DFT results

formation of Hf(CH3O)3(HCHO) and CH4 from Hf(CH3O)4 and CH3 via gas-phase abstraction
functional: ωB97X-D3(BJ)
partial atomic charge (Hirshfeld) on Hf in product 1: 0.89 e
r_C–H (new bond in product 2): 1.10 Å
MBO of the newly formed C–H bond in product 2: 1.00
Hirshfeld atomic charge of C in the second reaction product: -0.17 e